Q: What does r2SCAN+rVV10 give for NaLiTl2Cl8 [I-4]?
A: The formation energy is -1.30 eV per atom.

Task: estimate the r2SCAN+rVV10 result for Ba2YSb2 [Ibam].
Answer: formation energy -1.16 eV per atom